First-principles data

r2SCAN gives AlCo<sub>3</sub>W<sub>2</sub> (space group Cmmm) (-1.2% (001) biaxial strain) a longest distance from Al to its first shell of neighbours of 2.731 Å and a strain normal to the (001) plane of 0.955 %.